Within HSE06@PBE, a two-dimensional crystal of ordered MoS0.5Se1.5 (ε = +3.2% along the shortest lattice translation, zero transverse strain) (remark: doubtful) is found to have an ionization energy of 5.45 eV. Within PET-OMat-S (machine-learned potential), ordered NiGe0.25Si0.75 (space group Cmc2_1, orthorhombic) (remark: doubtful: it relaxed to a cell whose proportions differ from the given one's by over 8%; without LO-TO splitting) is found to have a highest zone-center phonon frequency of 406 cm-1. Within GW (G₀W₀@PBE), cubic STO (+1.6% (001) biaxial strain) is found to have a computed smallest direct gap of 3.466 eV. As measured, unstrained SrTiO3 (cubic perovskite, Pm-3m) has a smallest direct gap of 3.75 eV (Γ-Γ). Within RPBE, TaMnZn (space group Ama2, orthorhombic) is found to have a density of states within about 0.4 eV of the Fermi level of 0.920 states/eV per atom.